Simulation summary

[harmonic transition-state theory on rev-vdW-DF2] reaction Ir(CH2CHCHCH2)(Cp)* → Ir(cyclo[CCHCHCHCH])(CH2CHCHCH2)* + H* on Ir(111) precovered with 1.9 (Cp) per nm², 1.61 nm² cell (remark: this method missed its lab check on clean surfaces' barriers; the layer has a lower arrangement that the search missed; any barrier to entering the layer is left out; may be too fast, as any rise to the separated fragments isn't counted): log10 γ (reaction probability per gas-phase collision with the surface, no blocking by the layer, 300 °C) = 0.0
[PBE0-D3(BJ)/SMD//B3LYP-D4] aqueous cleavage of the Si-O bond of Si(OH)3-OCH3 (a cluster model of deposited SiO2) by water (helped by H3PO4), 3 further explicit waters, etchant at 1 mol/L, associative path (remark: this method missed its lab check): Gibbs free energy barrier at 25 °C (largest rise from the reactants or any preceding minimum) = 65.8 kJ mol⁻¹, log10(k_Eyring/s⁻¹) per bond at 25 °C with 1 mol/L etchant = 1.3
[BEEF-vdW on rescaled rev-vdW-DF2 geometries] ε-TaN(101̄1), N-terminated, with one N at 4.8 Å depth replaced by Zn (remark: the same calculation in rev-vdW-DF2 missed its lab check on pure metals): substitution energy E_sub, Zn on N site, μ_Zn = μ(bulk Zn), μ_N = μ(NH₃, gas) − 3/2 μ(H₂) = 7.28 eV
[rev-vdW-DF2] Si2H6 adsorbed on Si-terminated tetragonal MoSi2(112) precovered with 4.0 PF3 per nm², 1.24 nm² cell (remark: this method missed its lab check on clean surfaces; the surface itself rearranges; the layer rearranges into a lower form than its reference; an adsorbed state may be short-lived; the layer has a lower arrangement that the search missed; the search may have missed a lower arrangement of the layer): adsorption energy E_ads (negative = bound) = -0.51 eV, ΔE_ads relative to the clean surface (positive = weaker adsorption) = -0.12 eV
[hybrid DFT (HSE06)] HfO2 (space group Pca21), Al on Hf's site next to Ti on Hf's site, charge 0, spin 1/2, about C1 symmetry, nucleus: Ti with 7 O at 1.84 to 2.70 Å, part of the defect, 2.7 Å from the atom with the most spin (remark: not checked against measurements; a lower, rearranged state exists; the electron may be partly the host's own): quadrupole coupling constant eQV_zz/h for titanium-47 = 45.6 MHz, EFG asymmetry parameter η = 0.42
[DFT (r2SCAN)] a-InGaZnO₄ at a low density of 5.24 g/cm³, O atom (bonded to 2 In and 1 Zn; 3.13 Å from the defect) at an O vacancy with one H 4.2 Å away (charge -1; as H on metal; the missing O was bonded to 2 In and 1 Zn; the metals nearest to the vacant site are In at 1.6 Å, In at 1.8 Å, Zn at 2.2 Å, Zn at 2.6 Å and In at 3.4 Å) (remark: such values missed their lab check; a learned potential made the glass; metals trap two of the electrons, and in HSE06 such forms are almost never as stable as charge +1): NQCC C_Q for ¹⁷O = 5.58 MHz, EFG asymmetry parameter η = 0.69
[hybrid DFT (HSE06)] rutile (TiO₂), titanium-site technetium, charge 0, spin 3/2, about D2h symmetry, nucleus: Tc with 6 O at 1.99 to 2.00 Å, part of the defect and with the most spin: Voronoi atomic spin population ρ = 2.341 electrons, atomic s spin population ρ_s (PAW sphere) = 0.010 electrons, p-orbital spin population in the atom's PAW sphere = 0.007 electrons, d-projected spin magnetization within the atom's PAW sphere = 2.242 electrons, f-orbital spin population in the atom's PAW sphere = 0.002 electrons
[DFT (LDA)] perovskite SrTiO3 with 1 Na for Sr and 1 Ta for Ti in 8 formula units, one quasi-random cell, stress-free, space group Cm, pseudocubic axes a ≤ b ≤ c (remark: the same calculation in r2SCAN+rVV10 missed its lab check; the cell is polar, so this may be a frozen ferroelectric's response; its symmetry isn't settled; omits the quantum motion that keeps real SrTiO3 non-polar): soft-mode wavenumber along a = 77 cm^-1, frequency of the b-polarised soft phonon = 24 cm^-1, soft-mode wavenumber along c = 24 cm^-1, soft-mode dielectric strength normalised to the sum over all polar phonons (E ∥ a) = 0.48, soft-mode dielectric strength normalised to the sum over all polar phonons (E ∥ b) = 0.13, proportion of the ionic dielectric response along c arising from the soft phonon = 0.13
[binary-encounter-Bethe (BEB) theory on G0W0 levels//ωB97X-D3(BJ)] gaseous GeCl3(OH), name: trichloro(hydroxy)germane (remark: not checked against measurements): electron-impact total ionization cross section (TICS) at 200 eV = 10.9 Å², electron-impact total ionization cross section (TICS) at 500 eV = 6.35 Å², electron-impact total ionization cross section (TICS) at 1000 eV = 3.83 Å²
[DFT (r2SCAN)] an extra Ir atom in amorphous CaMgSi2O6, charge +1, mean over cells (remark: not checked against measurements; a learned potential made the glass): E_m for migration 10 Å away from the lowest-energy site = 3.10 eV
[HSE06-D3(BJ)//r2SCAN+rVV10] LiF(100) slab, ligand transfer F* + SiCl(CH3)3 → Cl* + SiF(CH3)3, which hands Cl to a top Li atom (originally bonded to 5 F), 1.18 nm² cell (remark: not checked against measurements; the product has a lower form): ΔE_rxn (separated reactants → separated products) = 1.47 eV, product desorption energy = 1.30 eV
[RPBE on rescaled r2SCAN geometries] Cu (space group Fm3̄m, cubic), (111) cleavage with Bi replacing Cu atoms at the fracture plane, 2.01 Bi per nm² or 1 per 9 primitive cells of the plane, neutral cell, cut between atomic planes 2.06 Å apart (remark: not checked against measurements): relaxed work of separation W_sep (both surfaces combined) = 1.526 J/m2
[DFT (r2SCAN)] W diffusing along the Σ7 (321) grain boundary with symmetric tilt about [1̄11] in face-centred cubic Rh (remark: this method missed its lab check): diffusion barrier of the W_RhV_Rh pair along [1̄11] = 1.08 eV, diffusion barrier of the W_RhV_Rh pair along [14̄5] = 1.08 eV
[hybrid DFT (HSE06)] quartz (SiO₂) (space group P3₂21, trigonal), oxygen-site sulfur complexed with oxygen-site fluorine, in its lowest form at each charge (remark: not checked against measurements): lowest eigenvalue of the elastic dipole tensor in charge state -1, with the Fermi level at the VBM (positive for lattice expansion) = -5.3 eV, second-largest principal value of the elastic dipole tensor P_ij at q = -1 with the Fermi level at the valence band edge (positive sign for expansion) = 1.9 eV, maximum principal elastic dipole, charge -1, E_F − E_VBM = 0 (positive for expansion) = 12.1 eV
[rev-vdW-DF2//r2SCAN+rVV10] InP (110) surface, bare before adsorption, with 4.1 × 10¹⁴ O atoms/cm² adsorbed, reaction H2O(g) → O(surface) + H2(g), 1.47 nm² cell (remark: r2SCAN+rVV10 missed its lab check on metals; a rebuilt layer, which a real surface needn't reach): integral reaction energy at this coverage, averaged from zero coverage = -0.55 eV
[hybrid DFT (HSE06)] GaN, nitrogen interstitial complexed with gallium-site iron, charge +1, spin 5/2, about C1 symmetry, nucleus: Ga with 4 N at 1.89 to 2.09 Å, 3.48 Å from the atom with the most spin (remark: a state with opposed spins is lower; not HSE06's ground state): ⁶⁹Ga quadrupolar coupling constant C_Q = 67.1 MHz, EFG asymmetry parameter η = 0.16, Voronoi atomic spin population ρ = 0.023 electrons, atomic s spin population ρ_s (PAW sphere) = 0.003 electrons, p-orbital spin population in the atom's PAW sphere = 0.017 electrons, d-projected spin magnetization within the atom's PAW sphere = 0.008 electrons
[r2SCAN molecular dynamics] Si(100)-(2×1) surface with all dimers doubly occupied by F (one per dimer atom), one impact of a neutral 50 eV Ar atom, incident at 75° from the normal, on a line that passes 0.63 Å from F 1.5 Å above the top and 1.83 Å from F 1.5 Å above the top, slab at 0 K, depths below the host's highest atom, negative above it (remark: one trajectory, not a mean): E_kin of the slab at 142.5 fs = 11.21 eV, E_kin of the slab at 183.2 fs = 8.98 eV, E_kin of the slab at 556.9 fs = 4.17 eV
[HSE06 on r2SCAN geometries] amorphous indium-gallium oxide (1:2 In:Ga), O atom (bonded to 3 Ga; 2.89 Å from the defect) at an O vacancy holding two H (charge +2; as one H on metal and a hydroxyl; the missing O was bonded to 3 Ga; nearest metals Ga at 2.0 Å, Ga at 2.1 Å, Ga at 2.3 Å, Ga at 2.8 Å and Ga at 3.1 Å) (remark: such values missed their lab check; a learned potential made the glass): NQCC C_Q for ¹⁷O = 5.99 MHz
[binary-encounter-Bethe (BEB) theory on G0W0 levels//ωB97X-D3(BJ)] gaseous PH2Ph, name: phenylphosphine (remark: this method missed its lab check): σ_max (total electron-impact ionization) = 18.5 Å²
[HSE06 ΔSCF] Al₂O₃ on (0001) Al₀.₂₅Ga₀.₇₅N, added O atom (bonded to 1 H at 0.96 Å, 1 Ga at 1.84 Å and 1 Al at 1.96 Å; 0.7 Å into the amorphous Al2O3 from the interface at the Ga face (0001) of Al0.25Ga0.75N) at a Ga dangling bond (backed by three N) with added OH (charge 0; 0.3 Å into the amorphous Al2O3 from the interface at the Ga face (0001) of Al0.25Ga0.75N) in a stack (remark: atoms' shifts narrowly missed their lab check; one small model of the interface; the glass has partly ordered): ΔBE(O 1s) vs. the interior mean of defect-free amorphous Al₂O₃ = 1.07 eV
[hybrid DFT (HSE06)] arsenic vacancy near the interface between Al₂O₃ and Ga-terminated GaAs(001), 1.7 Å into the GaAs from interface 1, the upper cation-terminated (001) face of GaAs against Al2O3, at a site bonded to 4 Ga (remark: one site in one model): net spin moment of the cell at charge -1 = 0.00 μ_B, closest Ga–Ga distance across the vacancy at charge -1 = 2.54 angstrom
[PBEsol on rescaled r2SCAN geometries] Co (space group Fm3̄m, cubic), F-O complex (off-center substitutional F at the Co site, interstitial O), 108-site supercell, 3.79 Å apart, sharing 1 host neighbour, F beside 4 Co, O beside 6 Co (remark: not checked against measurements; may include binding to the vacancy beside F; the interaction reaches far, so further shells and periodic images may matter): E_b (positive if bound) = -0.029 eV
[LAK on r2SCAN geometries] amorphous 5:1:3 indium-gallium-zinc oxide, O atom (bonded to 1 In, 1 Ga and 1 Zn; 3.58 Å from the defect) at an O vacancy (charge +2; the missing O was bonded to 2 In and 2 Zn; nearest metals Zn at 2.4 Å, In at 2.6 Å, Zn at 2.6 Å, In at 2.7 Å and In at 3.3 Å) (remark: such values missed their lab check; a learned potential made the glass; includes a lasting rearrangement of the glass): NQCC C_Q for ¹⁷O = 3.84 MHz
[transition-state theory on HSE06-D3(BJ)//r2SCAN+rVV10] hydroxylated α-Al₂O₃(0001) with 15.3 bridging OH per nm², reaction O-H* + SiBr4 → O-SiBr3* + HBr (first ligand exchange), 1.37 nm² cell (remark: r2SCAN+rVV10 missed its lab check on barriers): common logarithm of the rate coefficient in s⁻¹ for reaction from the adsorbed state at T = 300 °C = 4.5, common logarithm of the rate coefficient in s⁻¹ for reaction from the adsorbed state at T = 400 °C = 5.7
[r2SCAN+rVV10] SiMe3(NMe2) adsorbed on β-Si3N4(0001) with 6.0 Cl and 6.0 NH per nm², coverage 0.67 per nm², intact: net atoms-in-molecules (Bader) charge on the adsorbate = 0.01 e, vacuum level shift upon adsorption = -0.08 eV
[hybrid DFT (HSE06)] wurtzite BeO (space group P6₃mc, hexagonal), calcium hopping between interstitial positions, path: the lowest for long-range travel within one plane, charge +2 (remark: depends on the cell's size; not checked against measurements): migration barrier = 2.01 eV, migration volume (positive if pressure raises the barrier) = -0.1 Å3, strain derivative of the migration barrier for biaxial strain in the (001) plane (tensile positive) = 216 meV/%, (∂E_m/∂ε)_min over orientations, uniaxial stress along [100], tension positive = 70 meV/%, maximum strain derivative of the migration barrier over orientations, uniaxial stress along [100] (tensile strain positive) = 86 meV/%
[hybrid DFT (HSE06)] BN (space group F4̄3m, cubic), missing boron atom complexed with boron-site carbon, charge +1, spin 3/2, about Cs symmetry, nucleus: B with 4 N at 1.53 to 1.58 Å, 1.53 Å from the atom with the most spin: C_Q(¹¹B) = 0.28 MHz, EFG asymmetry parameter η = 0.47, Voronoi atomic spin population ρ = -0.005 electrons, atomic s spin population ρ_s (PAW sphere) = -0.004 electrons, p-orbital spin population in the atom's PAW sphere = -0.011 electrons
[HSE06 ΔSCF] amorphous Al₂O₃/amorphous InGaZnO₄ heterostructure, In atom (bonded to 5 O at 2.15 to 2.32 Å and 1 N at 2.27 Å; bonded to the added N; 1.1 Å into the amorphous InGaZnO4 from the interface) at an O vacancy with added N (charge +1; 0.1 Å into the amorphous InGaZnO4 from the interface) in a stack (remark: atoms' shifts narrowly missed their lab check; one small model of the interface; includes a wider rearrangement of the stack): In 3d chemical shift relative to the same atom in the absence of the defect = 0.17 eV
[ωB97M-V without VV10//ωB97X-D3(BJ)] gaseous AsMe2(NiPr2), name: (diisopropylamino)dimethylarsine (remark: not checked against measurements): α_iso (static, electronic) = 20.8 Å3
[DD-RSH-CAM] Ge4Se3S (space group P-1), N on S's site, an ordered alloy (remark: this charge state isn't settled): d_NN(N–Ge) at q = +1 = 1.88 angstrom, N displacement from the ideal lattice site, charge state +1 = 0.41 angstrom
[B3LYP-D4/C-PCM] fourth transition state in the aqueous cleavage of the B-N bond of B(NH2)2-NHB(NH2)2 (a cluster model of boron nitride) by water (helped by H3PO4), 3 further explicit waters, etchant at 1 mol/L, associative path; at this point: 3 H transfers: B–N distance to the leaving group = 1.602 angstrom, magnitude of the unstable-mode frequency = 399 cm^-1
[DFT (r2SCAN)] amorphous In-Zn oxide (In:Zn = 1:3), O atom (bonded to 4 Zn; 3.37 Å from the defect) at an O vacancy holding one H (charge -1; as H on metal; the missing O was bonded to 2 In and 2 Zn; nearest metals Zn at 2.1 Å, In at 2.2 Å, In at 2.3 Å, Zn at 2.8 Å and Zn at 3.0 Å) (remark: not checked against measurements; a learned potential made the glass; it may ionize in a larger cell; metals trap two of the electrons, and in HSE06 such forms are almost never as stable as charge +1; without the cell's charged background, about 0.2 eV higher per unit of positive charge; with the core hole its sign may differ): initial-state chemical shift of the O 1s binding energy from its mean in the defect-free film = 0.11 eV, initial-state O 1s core-level shift (CLS) from the same atom's binding energy in the pristine structure = 0.12 eV